Calculated properties

amorphous Al2O3 with 7.2 OH per nm², full inhibitor layer of butyltrihydroxysilane (bound by Si(nBu)(OH)3 + OH* → SiC4H11O3* + H2O), 1.11 nm² cell, 3.6 molecules per nm² by optB88-vdW//r2SCAN+rVV10 (remark: r2SCAN+rVV10 missed its lab check on layers' densities and losses; one patch of a glass that a learned potential made; sensitive to the site; the slab has a lower form) → average energy change of the reaction per molecule -1.25 eV, ΔE_rxn for re-adsorbing the most weakly bound molecule -1.47 eV
W(110) (clean surface), full inhibitor layer of CF3C2H4SH (bound by CF3C2H4SH → C3H4SF3* + ½ H2), 1.48 nm² cell, 6.1 molecules per nm² by optB88-vdW//r2SCAN+rVV10 (remark: r2SCAN+rVV10 missed its lab check on layers' densities and losses; its electronic state is in doubt) → average energy change of the reaction per molecule -2.32 eV, ΔE_rxn for re-adsorbing the most weakly bound molecule -2.26 eV